At the PBE+D3(BJ) level, Se-site Cl (Cl$_{Se}$) (site 1 of 3) in ordered Sb$_{2}$Se$_{1.5}$Te$_{1.5}$ (Pm, No. 6) (8.33% Cl substitution) shows a lattice parameter a of 7.227 Å, a b lattice parameter of 4.175 Å, a cell parameter along the c axis of 9.980 Å, a mean dopant–neighbour distance over the 3 closest atoms of 2.945 Å and a ΔV/V (per-atom volumes) of 1.220 %.
In experiments on YNi2B2C (I4/mmm), a = 3.533 Å (298 K). At the PBE level, YNi$_{2}$B$_{2}$C (I4/mmm, No. 139) shows a lattice parameter a of 3.545 Å and a cell parameter along the c axis of 10.40 Å.
At the PBEsol level, a sheet of ZrNCl shows a lattice parameter a of 3.591 Å and a thickness d from the bottommost to the topmost atom of 6.178 Å.
At the PBE level, Nb-site Ti (Ti$_{Nb}$) in cubic Laves phase NbCr$_{2}$ (1 of 8 replaced) shows a lattice parameter a of 6.932 Å, a mean dopant–neighbour distance over the 16 closest atoms of 2.892 Å and a ΔV/V (per-atom volumes) of -0.478 %.
According to PBEsol, ScGaAl$_{2}$N$_{4}$ (P3m1, No. 156) has a lattice parameter a of 3.216 Å and a cell parameter along the c axis of 10.36 Å.
At the PBE level, ordered Si$_{0.5}$Ge$_{0.5}$ (R3m, No. 160) shows a lattice parameter a of 7.933 Å, a cell parameter along the c axis of 9.725 Å, a volumetric mass density of 3.787 g/cm³, a ⟨d$_{NN}$⟩ of 2.410 Å and a smallest separation between two non-hydrogen atoms of 2.389 Å.
At the r2SCAN level, Ta-site Mo (Mo$_{Ta}$) in TiTaAl$_{6}$ (Cmmm, No. 65) (1 of 4 replaced) shows a lattice parameter a of 5.399 Å, a b lattice parameter of 8.515 Å, a cell parameter along the c axis of 5.396 Å, a mean dopant–neighbour distance over the 12 closest atoms of 2.793 Å and a ΔV/V (per-atom volumes) of -0.819 %.
According to r2SCAN, B-site P (P$_{B}$) in Nb$_{3}$B$_{2}$ (P4/mbm, No. 127) (1 of 12 replaced) has a lattice parameter a of 6.238 Å, a cell parameter along the c axis of 3.313 Å, a mean shortest interatomic distance from the doping site of 2.052 Å and a ΔV/V (per-atom volumes) of 1.685 %.
According to PBE, InGa$_{2}$Al$_{5}$N$_{8}$ (P$\bar{4}$2m, No. 111) has a lattice parameter a of 4.521 Å and a cell parameter along the c axis of 9.012 Å.
At the PBEsol level, P-site S (S$_{P}$) (site 1 of 3) in ordered AlP$_{0.75}$Sb$_{0.25}$ (R3m, No. 160) (1 of 12 replaced) shows a lattice parameter a of 3.991 Å, a cell parameter along the c axis of 38.87 Å, a mean dopant–neighbour distance over the 4 closest atoms of 2.461 Å and a ΔV/V (per-atom volumes) of -0.321 %.
At the r2SCAN level, Si-site B (B$_{Si}$) in ordered Sn$_{0.25}$Ge$_{0.625}$Si$_{0.125}$ (P3m1, No. 156) (1 of 4 replaced) shows a lattice parameter a of 4.108 Å, a cell parameter along the c axis of 13.55 Å, a mean dopant–neighbour distance over the 4 closest atoms of 2.266 Å and a ΔV/V (per-atom volumes) of -2.740 %.
At the PBE level, In-site Cd (Cd$_{In}$) in ordered In$_{0.5}$Ga$_{0.5}$Bi (R$\bar{3}$m, No. 166) (1 of 7 replaced) shows a lattice parameter a of 4.261 Å, a mean dopant–neighbour distance over the 6 closest atoms of 3.129 Å and a ΔV/V (per-atom volumes) of -0.436 %.
Measurements on AgAlTe2 (I-42d) find a = 6.309, c = 11.85 Å (chalcopyrite, 298 K). According to PBE, chalcopyrite AgAlTe$_{2}$ has a lattice parameter a of 6.409 Å, a cell parameter along the c axis of 12.24 Å, a volumetric mass density of 5.152 g/cm³, a ⟨d$_{NN}$⟩ of 2.699 Å and a mean nearest-neighbour (NN) distance of aluminum for a coordination number of 4 of 2.661 Å.
At the PBE level, MgCdPI (P3m1, No. 156) (with -1% equibiaxial strain parallel to (0001) in the ordered crystal's frame) shows a lattice parameter a of 4.302 Å and a cell parameter along the c axis of 8.188 Å.
At the PBEsol level, Si-site As (As$_{Si}$) (10-fold site) in CoCuSi$_{4}$ (R$\bar{3}$m, No. 166) (biaxially strained by +4.5% in the (0001) plane ({111} in cubic notation), substituted fraction 1/16) shows a lattice parameter a of 4.026 Å, a cell parameter along the c axis of 18.25 Å, a mean dopant–neighbour distance over the 10 closest atoms of 2.664 Å and a ΔV/V (per-atom volumes) of 0.456 %.
According to PBE+D3(BJ), Cd substituting for Ga in In3GaSe2S2 (P3m1) (under -3% of biaxial strain in the (0001) plane, 1 in 4) has a lattice parameter a of 3.770 Å, a cell parameter along the c axis of 16.40 Å, a mean dopant–neighbour distance over the 4 closest atoms of 2.628 Å and a ΔV/V (per-atom volumes) of -1.188 %.
At the PBEsol level, P-site Se (Se$_{P}$) (next to 4 Al) in ordered Ga$_{0.2}$Al$_{0.8}$P (I$\bar{4}$, No. 82) (1 of 15 replaced) shows a lattice parameter a of 8.631 Å, a cell parameter along the c axis of 5.497 Å, a mean dopant–neighbour distance over the 4 closest atoms of 2.517 Å and a ΔV/V (per-atom volumes) of 0.349 %.
At the PBE level, LaNiGa2 (Cmmm) shows a lattice parameter a of 4.269 Å, a b lattice parameter of 17.73 Å, a cell parameter along the c axis of 4.249 Å, a volumetric mass density of 6.961 g/cm³, a ⟨d$_{NN}$⟩ of 2.646 Å and a minimum nearest-neighbour distance of 2.428 Å.
According to PBEsol, In-site Hg (Hg$_{In}$) in Ga$_{2}$InN$_{3}$ (P3m1, No. 156) (1 of 4 replaced) has a lattice parameter a of 3.273 Å, a cell parameter along the c axis of 8.236 Å, a mean dopant–neighbour distance over the 4 closest atoms of 2.211 Å and a ΔV/V (per-atom volumes) of 0.257 %.
At the PBE level, P-site Si (Si$_{P}$) in Li$_{4}$Zn$_{4}$As$_{3}$P (P$\bar{4}$3m, No. 215) (1 of 4 replaced) shows a lattice parameter a of 5.923 Å, a mean dopant–neighbour distance over the 8 closest atoms of 2.520 Å and a ΔV/V (per-atom volumes) of 0.329 %.
At the PBE+D3(BJ) level, BiSbTe$_{3}$ (R3m, No. 160) shows a lattice parameter a of 4.330 Å, a cell parameter along the c axis of 30.06 Å, a volumetric mass density of 7.280 g/cm³, a ⟨d$_{NN}$⟩ of 3.063 Å and an average layer-to-layer distance of 10.02 Å.
At the PBEsol level, SnCrO$_{4}$ (Cmmm, No. 65) shows a lattice parameter a of 6.501 Å, a b lattice parameter of 6.535 Å, a cell parameter along the c axis of 3.056 Å, a volumetric mass density of 6.005 g/cm³, a ⟨d$_{NN}$⟩ of 1.934 Å and a mean nearest-neighbour (NN) distance of tin for a coordination number of 6 of 2.055 Å.
According to PBEsol, PtNiSi2 (Pmn21) has a lattice parameter a of 3.497 Å, a b lattice parameter of 5.341 Å, a cell parameter along the c axis of 5.759 Å, a volumetric mass density of 9.570 g/cm³, a ⟨d$_{NN}$⟩ of 2.345 Å and a minimum nearest-neighbour distance of 2.342 Å.
At the PBE level, Ga$_{3}$Al$_{2}$P$_{4}$As (Imm2, No. 44) shows a lattice parameter a of 3.929 Å, a b lattice parameter of 19.62 Å, a cell parameter along the c axis of 5.549 Å, a volumetric mass density of 3.587 g/cm³, a ⟨d$_{NN}$⟩ of 2.393 Å and a minimum nearest-neighbour distance of 2.385 Å.